DFT results

r²SCAN+rVV10 on rescaled rev-vdW-DF2 geometries run on Al/Rh-terminated RhAl(110) with one Rh atom 2.3 Å below the surface replaced by Sn (remark: the same calculation in rev-vdW-DF2 missed its lab check on pure metals; metastable, as a structure with a displaced host atom lies over 1 eV lower) finished: substitution energy (Sn taken from solid α-Sn, Rh returned to solid Rh) = 3.62 eV, segregation energy (from the like site 4.3 Å deep, negative if this site is favored) = -1.12 eV
r²SCAN+rVV10 run on adsorbate-free Au(111), reaction SiMe3(NMe2) → SiMe3* + NMe2* (dissociative adsorption), 1.16 nm² cell finished: Si-N distance at the transition state (a bond that the reaction breaks) = 2.52 Å, lower bound on the transition state's imaginary frequency = 119 cm-1
LAK on r²SCAN geometries run on amorphous In-Ga-Zn oxide (In:Ga:Zn = 2:1:2), O atom (bonded to 1 In and 3 Zn; 3.15 Å from the defect) at an O vacancy holding one H (charge +1; as H on metal; the missing O was bonded to 3 In and 1 Zn; nearest metals Zn at 1.8 Å, In at 2.2 Å, In at 2.4 Å, In at 2.6 Å and In at 3.2 Å) (remark: such values missed their lab check; a learned potential made the glass) finished: quadrupole coupling C_Q of ¹⁷O = 1.74 MHz
LAK run on MgCu2-type SrAl2 (space group Fd-3m), r2SCAN structure finished: mean Fermi velocity = 7.88 ×10⁵ m/s
scalar-relativistic PBE0 run on isolated neutral Ne–Bi diatomic system, lowest electronic state found, relative to the separate atoms (remark: not checked against measurements) finished: interaction energy (0.6 Å apart) = 722.4 eV, interaction energy (0.7 Å apart) = 429.6 eV, interaction energy (0.8 Å apart) = 268.6 eV
harmonic transition-state theory on rev-vdW-DF2 run on the reaction Mo((CH3)3CN)2(N(CH3)2)* → Mo((CH3)3CN)2* + N(CH3)2* on Si-terminated Mo3Si(110) (remark: this method missed its lab check on barriers) finished: log10 of the forward rate constant in s⁻¹ (200 °C) = 7.8, log10 of the forward rate constant in s⁻¹ (300 °C) = 8.6, log10 of the forward rate constant in s⁻¹ (400 °C) = 9.2, log10 of the backward rate constant in s⁻¹ (300 °C, per site at unit coverages) = 3.1
r²SCAN+rVV10//rev-vdW-DF2 run on Co(NO) adsorbed on Co/Si-terminated CoSi2(110) (remark: the same calculation in rev-vdW-DF2 missed its lab check) finished: formation energy (against Co(s), NH3(g), H2O(g) and H2(g)) = 1.70 eV
DFT-HSE06 run on Al on Zr's site in a stack of orthorhombic Hf0.5Zr0.5O2 between W(001) electrodes with 6.0 more O per nm², 8.1 Å from the electrode's outer plane at interface 1, in the orthorhombic Hf0.5Zr0.5O2, at a site bonded to 7 O, 7.5×10¹³ per cm² (remark: one site in one model) finished: charge state at the electrode's Fermi level = -1 e, number of Bader electrons that the electrode gains from the defect = -0.37, length of the Al atom's shortest bond, to O = 1.9 Å, Bader charge of the Al atom = 2.59 e
r²SCAN + transition-state theory with a kT/h prefactor run on near-interfacial V_O in an amorphous SiO2/InGaZnO4 bilayer, both layers amorphous, 3.1 Å into the amorphous InGaZnO4 from interface 2, total charge +1, reaction: H in the O vacancy → the vacancy + H on a nearby anion (remark: one path at one site in one model; not checked against measurements) finished: log10 of the zero-point-corrected forward rate per second (at 125 °C) = 1.6, log10 of the zero-point-corrected forward rate per second (at 400 °C) = 6.4
DFT-r2SCAN run on amorphous mixed oxide of indium, gallium and zinc in the atomic proportions 4:1:1, O atom (bonded to 3 In; to 3 In and 1 Ga without the defect; 2.91 Å from the defect) at an O vacancy (charge +2; the missing O was bonded to 3 In and 1 Zn; nearest metals In at 2.3 Å, In at 2.4 Å, In at 2.4 Å, Zn at 2.7 Å and Ga at 3.6 Å) (remark: not checked against measurements; a learned potential made the glass; includes a lasting rearrangement of the glass; without the cell's charged background, about 0.2 eV higher per unit of positive charge; with the core hole its sign may differ) finished: initial-state O 1s binding-energy shift (relative to its element's mean in the defect-free film) = -0.22 eV, initial-state O 1s binding-energy shift (relative to the same atom without the defect) = -0.52 eV
HSE06 on r²SCAN geometries run on InGaZnO4 with an amorphous structure, O atom (bonded to 2 In, 1 Ga and 1 Zn; 2.75 Å from the defect) at an O vacancy holding two H (charge +2; as one H on metal and a hydroxyl; the missing O was bonded to 3 In; nearest metals In at 2.0 Å, In at 2.1 Å, In at 2.3 Å, Zn at 3.1 Å and In at 3.2 Å) (remark: such values missed their lab check; a learned potential made the glass) finished: quadrupole coupling C_Q of ¹⁷O = -2.30 MHz
rev-vdW-DF2 run on C–C bond cleavage in star-shaped C4* to give CCC* + C* on the Rh(111) surface, star-C4: three bare carbon atoms around a fourth finished: C-C distance in the transition state (breaking bond) = 2.17 Å, magnitude of the transition state's imaginary frequency (rigid slab) = 358 cm-1, net Bader charge on the adsorbate in the transition state = -1.00 e, zero-point correction to the forward barrier = -0.06 eV